Within DFT-PBEsol, As_Si in tetragonal WGeSi [I4mm] (on 1 of 9 sublattice sites) is found to have an electronic DOS in a window of about ±0.4 eV centered on the Fermi energy of 0.218 states/eV per atom.
monoclinic NbRuO4 [P21/c] was studied in DFT-PBE, where its electronic DOS in a window of about ±0.4 eV centered on the Fermi energy equals 0.544 states/eV per atom, its spin polarization near the Fermi level equals -48.38 % and its max. atomic spin moment ms equals 0.708 μ_B.
orthorhombic TiWAl3Sn [Fdd2] was studied in PBEsol+SOC, where its electronic DOS in a window of about ±0.4 eV centered on the Fermi energy equals 0.623 states/eV per atom.
Within rVV10, PdSe2 [Pa-3] is found to have an electronic DOS in a window of about ±0.4 eV centered on the Fermi energy of 0.589 states/eV per atom.
monoclinic WMo2 [C2/m] was studied in DFT-r2SCAN, where its electronic DOS in a window of about ±0.4 eV centered on the Fermi energy equals 0.524 states/eV per atom.
Pd_Ni in C15 HfNi2 (on 1 of 16 sublattice sites) was studied in DFT-PBE, where its electronic DOS in a window of about ±0.4 eV centered on the Fermi energy equals 0.779 states/eV per atom.
Within DFT-PBE, Pd2Al [Pnma] is found to have an electronic DOS in a window of about ±0.4 eV centered on the Fermi energy of 0.376 states/eV per atom.
Ge_Si (10-fold site) in monoclinic Ti3NiSi4 [Pm] (6.25% Ge substitution) was studied in rev-vdW-DF2, where its electronic DOS in a window of about ±0.4 eV centered on the Fermi energy equals 0.518 states/eV per atom.
Within DFT-PBEsol, CuO [P42/mmc] is found to have an electronic DOS in a window of about ±0.4 eV centered on the Fermi energy of 0.568 states/eV per atom.
Within optB86b-vdW, Hf3W3C2N4 [P321] is found to have an electronic DOS in a window of about ±0.4 eV centered on the Fermi energy of 0.320 states/eV per atom.
Bi_V in rutile vanadium dioxide (25% Bi doping, +2.4% biaxial strain in the (001) plane) was studied in DFT-PBE, where its electronic DOS in a window of about ±0.4 eV centered on the Fermi energy equals 0.426 states/eV per atom, its spin polarization near the Fermi level equals 81.12 %, its cell spin magnetic moment equals 2.02 μ_B and its max. atomic spin moment ms equals 0.893 μ_B.
Within SCAN, C14 HfAl2 [P63/mmc] is found to have an electronic DOS in a window of about ±0.4 eV centered on the Fermi energy of 0.320 states/eV per atom.
Within DFT-PBEsol, tetragonal Nb5CrGa2 [P-4m2] is found to have an electronic DOS in a window of about ±0.4 eV centered on the Fermi energy of 1.118 states/eV per atom, a spin polarization near the Fermi level of -15.95 %, a max. atomic spin moment ms of 1.404 μ_B and an energy of mixing ΔE_mix (reference states: Cr3Ga and Nb3Ga, both in space group Pm-3n) of 47.12 meV atom⁻¹.
Within DFT-PBEsol, R8 germanium is found to have an electronic DOS in a window of about ±0.4 eV centered on the Fermi energy of 0.148 states/eV per atom.
V_Co^× (site 2 of 2) in rhombohedral TaCo2 [R-3m] (+1% biaxial strain in the (111) plane, 24-atom supercell) was studied in DFT-PBEsol, where its electronic DOS in a window of about ±0.4 eV centered on the Fermi energy equals 1.431 states/eV per atom, its spin polarization near the Fermi level equals -1.57 % and its max. atomic spin moment ms equals 0.072 μ_B.
Within DFT-PBE, monoclinic TaW3N4 [C2] is found to have an electronic DOS in a window of about ±0.4 eV centered on the Fermi energy of 0.473 states/eV per atom.